Q: What does GGA-PBEsol give for NaCl-type GaN with 8.33% Li and 16.7% Zr substitution on the cation sublattice (relaxed lattice parameters and positions (zero stress), one Ga₃₆Zr₈Li₄N₄₈ SQS, no configurational averaging) (remark: the same calculation in HSE06 missed its lab check)?
A: The calculated band gap E_g (counting any defect levels) is 1.65 eV.

Q: What does r²SCAN on HSE06 geometries give for the C_O–Ti_Ga center in beta-Ga₂O₃ (C2/m, monoclinic) (charge 0, spin 1/2, on the Ga site with 6 O at a mean 2.00 Å and the O site with 3 Ga at a mean 1.87 Å, about Cs symmetry, nucleus: O with 3 Ga at 1.87 to 2.08 Å and 1 Ti at 2.14 Å, 2.86 Å from the atom with the most spin, mean of 2 alike) (remark: this charge is never the stable one; in a test radical the isotropic part was over 25% off the all-electron value)?
A: The isotropic ¹⁷O HFCC is -4.28 MHz and the axial component of the ¹⁷O hyperfine tensor, (A∥ − A_iso)/2 is -1.94 MHz.

Q: What does r²SCAN on r²SCAN+rVV10 geometries give for a surface F atom (bonded to Si, and to Zr of the adsorbate; level with the adsorbate-free surface's top heavy atom; one of 2 alike) beside intact adsorbed ZrCl4 on F-covered Si(100)-p(2×1) with all dimers doubly occupied (one F per dimer Si) (adsorbed at an areal density of 0.85/nm²) (remark: at best metastable, as a reacted form is lower)?
A: The ground-state q_Bader(F) is -0.88 e and the QTAIM charge of F in the presence of the core hole, including the hole's charge is -0.09 e.

Task: estimate the TASK on r²SCAN geometries result for Be-substituted 3C-SiC (F-43m, 1.56% of the Si sublattice, dopant concentration 7.6×10²⁰ cm⁻³) (regular array of uncharged dopant atoms, r2SCAN-optimized cell of the undoped host, site point group 3m, spin-orbit effects omitted) (remark: not checked against measurements; another form is close in energy, and other methods may prefer it; its carriers are neither clearly free nor bound; the valence band edge is ill-defined).
Answer: doping-induced valence-band-edge shift ΔE_v for the lowest split component (minority spin) -0.272 eV, minority-spin spectral weight of the lowest level of the split valence band edge 15 %, shift due to doping of the second-lowest minority-spin level arising from the splitting of the valence band maximum (VBM) -0.091 eV, spectral weight of the second-lowest-energy component of the split valence band maximum in the minority-spin channel 27 %, change in energy on doping of the third-lowest level of the split valence band edge, minority spin 0.166 eV and share of the valence band edge spectral weight carried by its third-lowest sublevel, minority spin 51 %

Q: What does r²SCAN give for Zn on Ta's site in amorphous Ni50Ta50 (mean over sites) (remark: this method missed its lab check; a learned potential made the glass; only 2 sites gave a value; sites were chosen for an easy hop of the host's atom)?
A: The ΔE_a vs Ta self-diffusion, vacancy hop (barrier difference − binding) is 0.17 eV.

Q: What does r²SCAN on r²SCAN+rVV10 geometries give for a surface Mo atom (bonded to O and 10 Mo, and to F of the adsorbate; 1.2 Å below the adsorbate-free surface's top heavy atom; one of 3 alike) beside reacted ClF3 (split into Cl (on Mo) and 3 × F (on Mo)) on p(2×1)-O/Mo(110) (0.5 ML, threefold hollow) (adsorbed at an areal density of 0.89/nm²) (remark: other products may be lower)?
A: The ground-state q_Bader(Mo) is 0.56 e, the QTAIM charge of Mo in the presence of the core hole, including the hole's charge is 0.12 e and the highest minus lowest initial-state Mo 3d5/2 core-level shift (CLS) among like atoms is 0.18 eV.

Task: estimate the r²SCAN ΔSCF on r²SCAN+rVV10 geometries result for a surface Ga atom (bonded to 3 N, and to O of the adsorbate; level with the adsorbate-free surface's top heavy atom) beside intact adsorbed iPrOH on bare GaN(10-10) (coverage 1.01 per nm²) (remark: its lab check passed, but had no case like this; its calibration, in a metal, may not carry over; at best metastable, as a reacted form is lower).
Answer: E_B(Ga 2p3/2) (adsorbate-free surface E_vac = 0, calibrated to one experimental line) 1121.88 eV

Task: estimate the PBEsol ΔSCF on r²SCAN+rVV10 geometries result for a Mo atom (bonded to 5 Cl, and to Al of the surface) of intact adsorbed MoCl5 on uncovered (111) face of aluminum (adsorbed at an areal density of 0.91/nm²) (remark: its lab check passed, but had no case like this; may be in another magnetic state; its calibration, in a metal, may not carry over; less sure for a transition metal in a compound).
Answer: Mo 3d5/2 binding energy (referenced to the Fermi level, calibrated to one measured line) 227.74 eV

Q: What does HSE06 (partly with r²SCAN force constants) + T-matrix and Boltzmann transport give for oxygen vacancies in monoclinic ZrO₂ (4-coordinate O site, q = +2, defect density 1e20 cm⁻³, no phonon-carrier scattering, a < b < c setting) (remark: the same calculation in r2SCAN missed its lab check on dopants that give free carriers; the defect's scattering is probably a little low; the host's anharmonic force constants fit less well than usual; a lower structure may have been missed; this charge state may not be the stable one)?
A: The lattice contribution to the thermal conductivity along [010] at 300 K is 9.50 W/(m·K).

Q: What does TASK on r²SCAN geometries give for Pmc21 MgZnO₂ doped with 1.3×10^21 cm^-3 Mo on Zn sites (6.25% substitution) (ordered alloy, periodic array of neutral dopants, at the undoped r2SCAN lattice, site symmetry 1, no spin-orbit coupling) (remark: not checked against measurements; another form is close in energy, and other methods may prefer it)?
A: The calculated mean energy of the 2nd-lowest majority-channel Mo d in-gap level relative to the valence band top is 2.31 eV, the calculated bottom of the second-lowest majority-spin Mo d level in the gap (above the valence band edge) is 2.30 eV, the calculated top of the second-lowest majority-spin Mo d level in the gap (above the valence band edge) is 2.32 eV, the filling of the second majority-spin Mo d level in the gap, counted from the bottom is 100 % and the share on Mo of the second-lowest majority-spin Mo d level in the gap is 77 %.

Q: What does r²SCAN give for an O atom (bonded to 4 In; 2.52 Å from the defect) at interstitial H (charge -1; as H on metal; nearest metals In at 1.8 Å, Ga at 2.3 Å, In at 2.9 Å, In at 2.9 Å and In at 3.7 Å) in a-In–Ga–Zn–O with cation ratio In:Ga:Zn = 10:1:1 (remark: such values missed their lab check; a learned potential made the glass; usually not the lowest form at this charge; the sign means little, as η is near 1)?
A: The NQCC C_Q for ¹⁷O is -3.53 MHz and the electric field gradient asymmetry parameter is 0.96.

Task: estimate the transition-state theory with Eckart tunneling on PW6B95-D3(BJ)//ωB97X-D3(BJ) result for the gas-phase protolysis Rh(MeCp)(chd) + HBr → Rh(chd)Br + MeCpH (MeCpH: 1-methylcyclopentadiene, chd: 1,3-cyclohexadiene) (remark: the same calculation in ωB97M-V missed its lab check on rates; a lower saddle may exist).
Answer: common logarithm of the high-pressure limiting rate coefficient in cm³ molecule⁻¹ s⁻¹ at 100 °C -22.6, common logarithm of the high-pressure limiting rate coefficient in cm³ molecule⁻¹ s⁻¹ at 200 °C -20.7, common logarithm of the high-pressure limiting rate coefficient in cm³ molecule⁻¹ s⁻¹ at 300 °C -19.5 and common logarithm of the high-pressure limiting rate coefficient in cm³ molecule⁻¹ s⁻¹ at 400 °C -18.7